amorphous Ga-Zn-O with Ga:Zn = 2:1, O atom (bonded to 2 Ga and 2 Zn; 3.01 Å from the defect) at an O vacancy (charge 0; the missing O was bonded to 2 Ga and 1 Zn; nearest metals Ga at 1.5 Å, Ga at 1.6 Å, Zn at 1.6 Å, Zn at 3.7 Å and Ga at 3.8 Å) | HSE06 on r2SCAN geometries (remark: such values missed their lab check; a learned potential made the glass) | quadrupole coupling C_Q of ¹⁷O: 5.02 MHz
amorphous In-Ga-Zn oxide (In:Ga:Zn = 1:2:1), O atom (bonded to 2 In, 1 Ga and 1 Zn; 3.85 Å from the defect) at interstitial H (charge -1; as a hydroxyl; nearest metals Ga at 2.5 Å, Ga at 2.5 Å, Ga at 2.8 Å, In at 2.8 Å and In at 3.0 Å) | r2SCAN meta-GGA (remark: such values missed their lab check; a learned potential made the glass; it may ionize in a larger cell; metals trap two of the electrons, and in HSE06 such forms are almost never as stable as charge +1; includes a lasting rearrangement of the glass) | quadrupole coupling C_Q of ¹⁷O: -2.80 MHz | field-gradient asymmetry η: 0.50
amorphous oxide with a metal composition of In:Ga:Zn = 2:3:1, O atom (bonded to 1 In and 2 Ga at 1.88 to 2.08 Å), quenched sample no. 8, free of defects | r2SCAN with semicore states (remark: such values missed their lab check; a learned potential made the glass) | quadrupole coupling C_Q of ¹⁷O: 3.44 MHz
amorphous In-Ga-O with In:Ga = 2:1, O atom (bonded to 4 In; 3.80 Å from the defect) at an O vacancy (charge 0; the missing O was bonded to 2 In and 1 Ga; nearest metals Ga at 1.6 Å, In at 1.9 Å, In at 2.6 Å, Ga at 3.1 Å and In at 3.6 Å) | LAK on r2SCAN geometries (remark: such values missed their lab check; a learned potential made the glass) | quadrupole coupling C_Q of ¹⁷O: 3.63 MHz
amorphous In-Zn-O with In:Zn = 1:3, O atom (bonded to 4 Zn; 2.96 Å from the defect) at an O vacancy with one H 3.4 Å away (charge -1; as H on metal; the missing O was bonded to 4 Zn; the metals nearest to the vacant site are In at 1.8 Å, Zn at 1.9 Å, Zn at 1.9 Å, Zn at 2.7 Å and Zn at 3.1 Å) | LAK on r2SCAN geometries (remark: such values missed their lab check; a learned potential made the glass; it may ionize in a larger cell; metals trap two of the electrons, and in HSE06 such forms are almost never as stable as charge +1) | quadrupole coupling C_Q of ¹⁷O: 1.72 MHz
amorphous In-Zn-O with In:Zn = 1:2, O atom (bonded to 1 In and 3 Zn; 3.89 Å from the defect) at an O vacancy (charge +2; the missing O was bonded to 2 In and 1 Zn; nearest metals In at 2.1 Å, Zn at 2.2 Å, In at 2.3 Å, Zn at 2.6 Å and Zn at 3.2 Å) | LAK on r2SCAN geometries (remark: such values missed their lab check; a learned potential made the glass) | quadrupole coupling C_Q of ¹⁷O: 2.93 MHz
amorphous In-Zn oxide (In:Zn = 5:1), O atom (bonded to 3 In and 1 Zn; 2.70 Å from the defect) at an O vacancy holding one H (charge -1; as H on metal; the missing O was bonded to 4 In; nearest metals In at 2.0 Å, In at 2.2 Å, In at 2.3 Å, In at 2.4 Å and Zn at 3.3 Å) | HSE06 on r2SCAN geometries (remark: such values missed their lab check; a learned potential made the glass; it may ionize in a larger cell; metals trap two of the electrons, and in HSE06 such forms are almost never as stable as charge +1; the sign means little, as η is near 1) | quadrupole coupling C_Q of ¹⁷O: 2.15 MHz
amorphous In-Ga-O with In:Ga = 1:2, O atom (neighbours Ga at 1.85 Å (which has 5 O), Ga at 1.91 Å (3 O), In at 2.12 Å (6 O); 2.61 Å from the defect) at an O vacancy holding one H (charge -1; as H on metal; the missing O was bonded to 2 Ga; nearest metals Ga at 1.4 Å, Ga at 1.7 Å, Ga at 2.6 Å, In at 2.9 Å and In at 3.5 Å) | r2SCAN meta-GGA (remark: such values missed their lab check; a learned potential made the glass; metals trap two of the electrons, and in HSE06 such forms are almost never as stable as charge +1) | quadrupole coupling C_Q of ¹⁷O: 4.85 MHz | field-gradient asymmetry η: 0.38
amorphous In-Zn-O with In:Zn = 1:1, O atom (bonded to 3 In and 2 Zn at 2.09 to 2.32 Å), quenched sample no. 6, free of defects | LAK on r2SCAN geometries (remark: such values missed their lab check; a learned potential made the glass) | quadrupole coupling C_Q of ¹⁷O: 0.98 MHz
amorphous In-Zn-O with In:Zn = 2:1, O atom (bonded to 2 In and 2 Zn at 1.95 to 2.42 Å), quenched sample no. 3, free of defects | r2SCAN with semicore states (remark: such values missed their lab check; a learned potential made the glass; the sign means little, as η is near 1) | quadrupole coupling C_Q of ¹⁷O: 1.68 MHz
amorphous In<sub>2</sub>O<sub>3</sub>, O atom (bonded to 4 In at 2.11 to 2.24 Å), quenched sample no. 5, free of defects | r2SCAN with semicore states (remark: such values missed their lab check; a learned potential made the glass) | quadrupole coupling C_Q of ¹⁷O: -2.08 MHz
amorphous oxide with a metal composition of In:Ga:Zn = 2:1:2, O atom (bonded to 2 In and 2 Zn; 3.37 Å from the defect) at an O vacancy holding one H (charge -1; as H on metal; the missing O was bonded to 3 In and 1 Zn; nearest metals In at 1.8 Å, In at 2.2 Å, Zn at 2.2 Å, In at 2.3 Å and Zn at 3.7 Å) | LAK on r2SCAN geometries (remark: such values missed their lab check; a learned potential made the glass; it may ionize in a larger cell; metals trap two of the electrons, and in HSE06 such forms are almost never as stable as charge +1) | quadrupole coupling C_Q of ¹⁷O: -1.90 MHz
amorphous Ga-Zn-O with Ga:Zn = 5:1, O atom (bonded to 3 Ga; 2.83 Å from the defect) at interstitial H (charge +1; as a hydroxyl; nearest metals Ga at 2.4 Å, Ga at 2.4 Å, Ga at 2.8 Å, Zn at 2.9 Å and Ga at 3.0 Å) | HSE06 on r2SCAN geometries (remark: such values missed their lab check; a learned potential made the glass) | quadrupole coupling C_Q of ¹⁷O: 5.94 MHz
amorphous In-Ga-Zn oxide (In:Ga:Zn = 5:1:3), O atom (bonded to 2 Ga and 2 Zn; 2.86 Å from the defect) at an O vacancy holding one H (charge +1; as H on metal; the missing O was bonded to 3 In and 1 Zn; nearest metals Zn at 1.9 Å, In at 2.1 Å, In at 2.2 Å, In at 2.8 Å and Zn at 3.0 Å) | LAK on r2SCAN geometries (remark: such values missed their lab check; a learned potential made the glass) | quadrupole coupling C_Q of ¹⁷O: 1.41 MHz
amorphous oxide with a metal composition of In:Ga:Zn = 2:1:1, O atom (bonded to 1 In and 2 Ga; 2.84 Å from the defect) at interstitial H (charge -1; as H on metal; nearest metals In at 1.8 Å, Ga at 1.9 Å, Ga at 2.7 Å, Ga at 3.2 Å and In at 3.2 Å) | HSE06 on r2SCAN geometries (remark: such values missed their lab check; a learned potential made the glass; the structure isn't a minimum in HSE06; usually not the lowest form at this charge; includes a lasting rearrangement of the glass) | quadrupole coupling C_Q of ¹⁷O: 5.99 MHz
amorphous Ga2O3, O atom (bonded to 3 Ga; 3.97 Å from the defect) (the higher in coupling of 2 such) at interstitial H (charge -1; as a hydroxyl; nearest metals Ga at 2.4 Å, Ga at 2.6 Å, Ga at 2.6 Å, Ga at 2.7 Å and Ga at 2.8 Å) | LAK on r2SCAN geometries (remark: such values missed their lab check; a learned potential made the glass; metals trap two of the electrons; includes a lasting rearrangement of the glass) | quadrupole coupling C_Q of ¹⁷O: 4.68 MHz
amorphous In-Ga-O with In:Ga = 3:1, O atom (bonded to 2 In and 2 Ga; 3.20 Å from the defect) at an O vacancy holding two H (charge 0; as two H on metals; the missing O was bonded to 3 In and 1 Ga; nearest metals In at 2.1 Å, Ga at 2.2 Å, In at 2.3 Å, In at 2.4 Å and In at 3.3 Å) | LAK on r2SCAN geometries (remark: such values missed their lab check; a learned potential made the glass) | quadrupole coupling C_Q of ¹⁷O: 1.03 MHz
amorphous Ga-Zn oxide (Ga:Zn = 1:1), O atom (bonded to 2 Ga and 1 Zn at 1.82 to 2.05 Å), defect-free, quenched sample 3 | r2SCAN with semicore states (remark: such values missed their lab check; a learned potential made the glass) | quadrupole coupling C_Q of ¹⁷O: 3.66 MHz
amorphous oxide with a metal composition of In:Ga:Zn = 1:4:1, O atom (bonded to 1 In and 2 Ga at 1.84 to 2.14 Å), quenched sample no. 4, free of defects | LAK on r2SCAN geometries (remark: such values missed their lab check; a learned potential made the glass) | quadrupole coupling C_Q of ¹⁷O: 3.02 MHz
amorphous In-Ga-Zn oxide (In:Ga:Zn = 2:1:3), O atom (bonded to 1 In, 1 Ga and 2 Zn at 1.94 to 2.14 Å), defect-free, quenched sample 6 | r2SCAN with semicore states (remark: such values missed their lab check; a learned potential made the glass; the sign means little, as η is near 1) | quadrupole coupling C_Q of ¹⁷O: 3.99 MHz
amorphous oxide with a metal composition of In:Ga:Zn = 1:1:4, O atom (bonded to 1 In and 3 Zn; 2.68 Å from the defect) at an O vacancy with one H 3.6 Å away (charge -1; as H on metal; the missing O was bonded to 2 In and 2 Zn; the metals nearest to the vacant site are In at 1.8 Å, In at 2.1 Å, Zn at 2.3 Å, Zn at 2.4 Å and In at 3.5 Å) | r2SCAN meta-GGA (remark: such values missed their lab check; a learned potential made the glass; it may ionize in a larger cell; metals trap two of the electrons, and in HSE06 such forms are almost never as stable as charge +1) | quadrupole coupling C_Q of ¹⁷O: 1.69 MHz | field-gradient asymmetry η: 0.18
amorphous In-Ga oxide (In:Ga = 1:5), O atom (bonded to 2 In and 1 Ga at 1.81 to 2.15 Å), defect-free, quenched sample 5 | r2SCAN with semicore states (remark: such values missed their lab check; a learned potential made the glass; the sign means little, as η is near 1) | quadrupole coupling C_Q of ¹⁷O: 3.86 MHz
amorphous In-Ga-Zn oxide (In:Ga:Zn = 4:1:1), O atom (bonded to 3 In and 1 Ga; 3.84 Å from the defect) at interstitial H (charge -1; as a hydroxyl; nearest metals In at 2.6 Å, In at 2.7 Å, In at 2.7 Å, In at 2.7 Å and In at 2.7 Å) | r2SCAN meta-GGA (remark: such values missed their lab check; a learned potential made the glass; the structure isn't a minimum in HSE06; it may ionize in a larger cell; metals trap two of the electrons, and in HSE06 such forms are almost never as stable as charge +1) | quadrupole coupling C_Q of ¹⁷O: 3.42 MHz | field-gradient asymmetry η: 0.73
amorphous In-Ga-O with In:Ga = 1:1, O atom (bonded to 2 In and 1 Ga; 2.60 Å from the defect) at an O vacancy holding two H (charge 0; as two H on metals; the missing O was bonded to 3 In and 1 Ga; nearest metals In at 1.9 Å, In at 2.1 Å, Ga at 2.4 Å, In at 2.5 Å and In at 3.9 Å) | LAK on r2SCAN geometries (remark: such values missed their lab check; a learned potential made the glass) | quadrupole coupling C_Q of ¹⁷O: 4.44 MHz
amorphous In-Zn oxide (In:Zn = 1:5), O atom (bonded to 4 Zn; 3.31 Å from the defect) at an O vacancy (charge 0; the missing O was bonded to 1 In and 3 Zn; nearest metals In at 2.1 Å, Zn at 2.2 Å, Zn at 2.5 Å, Zn at 2.7 Å and Zn at 3.1 Å) | r2SCAN meta-GGA (remark: such values missed their lab check; a learned potential made the glass; it may ionize in a larger cell; the sign means little, as η is near 1) | quadrupole coupling C_Q of ¹⁷O: -2.59 MHz | field-gradient asymmetry η: 0.95
amorphous Ga-Zn-O with Ga:Zn = 1:2, O atom (bonded to 2 Ga and 1 Zn; 3.20 Å from the defect) at an O vacancy with one H 2.8 Å away (charge -1; as H on metal; the missing O was bonded to 3 Ga; the metals nearest to the vacant site are Ga at 1.5 Å, Ga at 1.6 Å, Ga at 2.5 Å, Zn at 3.3 Å and Zn at 3.7 Å) | LAK on r2SCAN geometries (remark: such values missed their lab check; a learned potential made the glass; metals trap two of the electrons, and in HSE06 such forms are almost never as stable as charge +1) | quadrupole coupling C_Q of ¹⁷O: 5.40 MHz
amorphous In-Ga-Zn oxide (In:Ga:Zn = 1:3:2), O atom (bonded to 3 Ga; 3.10 Å from the defect) at an O vacancy holding one H (charge +1; as H on metal; the missing O was bonded to 3 Ga; nearest metals Ga at 1.8 Å, Ga at 1.8 Å, Ga at 3.3 Å, Ga at 3.4 Å and Ga at 3.4 Å) | LAK on r2SCAN geometries (remark: such values missed their lab check; a learned potential made the glass) | quadrupole coupling C_Q of ¹⁷O: -5.12 MHz
amorphous oxide with a metal composition of In:Ga:Zn = 3:2:1, O atom (bonded to 1 In, 1 Ga and 1 Zn; 1.46 Å from the defect) at interstitial H (charge +1; as a hydroxyl; nearest metals Ga at 2.3 Å, Zn at 2.5 Å, Ga at 2.7 Å, In at 2.7 Å and Ga at 3.0 Å) | LAK on r2SCAN geometries (remark: such values missed their lab check; a learned potential made the glass) | quadrupole coupling C_Q of ¹⁷O: -2.98 MHz
amorphous oxide with a metal composition of In:Ga:Zn = 1:3:6, O atom (bonded to 1 In, 1 Ga and 2 Zn; 3.90 Å from the defect) at interstitial H (charge +1; as a hydroxyl; nearest metals Zn at 2.5 Å, Zn at 2.5 Å, Zn at 2.6 Å, Ga at 3.1 Å and In at 3.6 Å) | r2SCAN meta-GGA (remark: such values missed their lab check; a learned potential made the glass; includes a lasting rearrangement of the glass) | quadrupole coupling C_Q of ¹⁷O: 2.47 MHz | field-gradient asymmetry η: 0.77
amorphous InGaZnO<sub>4</sub> quenched at 3 K/ps, O atom (bonded to 1 In, 1 Ga and 1 Zn; 2.98 Å from the defect) at interstitial H (charge -1; as a hydroxyl; nearest metals Zn at 2.5 Å, In at 2.6 Å, In at 2.7 Å, In at 2.7 Å and In at 2.7 Å) | LAK on r2SCAN geometries (remark: such values missed their lab check; a learned potential made the glass; metals trap two of the electrons, and in HSE06 such forms are almost never as stable as charge +1; includes a lasting rearrangement of the glass) | quadrupole coupling C_Q of ¹⁷O: 4.89 MHz
amorphous oxide with a metal composition of In:Ga:Zn = 3:1:1, O atom (bonded to 3 In and 1 Zn; 3.15 Å from the defect) at an O vacancy holding one H (charge +1; as H on metal; the missing O was bonded to 2 In and 2 Zn; nearest metals Zn at 1.7 Å, Zn at 1.8 Å, In at 2.5 Å, In at 2.7 Å and Zn at 3.6 Å) | LAK on r2SCAN geometries (remark: such values missed their lab check; a learned potential made the glass) | quadrupole coupling C_Q of ¹⁷O: -1.79 MHz
amorphous oxide with a metal composition of In:Ga:Zn = 5:1:6, O atom (bonded to 2 In and 1 Zn; 3.87 Å from the defect) at an O vacancy with one H 3.2 Å away (charge -1; as H on metal; the missing O was bonded to 1 In, 1 Ga and 1 Zn; the metals nearest to the vacant site are In at 1.7 Å, In at 2.0 Å, In at 2.3 Å, Zn at 2.3 Å and Zn at 3.7 Å) | LAK on r2SCAN geometries (remark: such values missed their lab check; a learned potential made the glass; the structure isn't a minimum in HSE06; metals trap two of the electrons, and in HSE06 such forms are almost never as stable as charge +1) | quadrupole coupling C_Q of ¹⁷O: 5.01 MHz